Calculated properties

Q: What does DFT (r2SCAN) give for Ac3CuGeO7 (space group P6_3, hexagonal)?
A: The static permittivity is 18.3.

Q: What does DFT (r2SCAN) give for Ag13OsO6 (space group Fm-3c)?
A: The net moment is 0.03 μB per atom.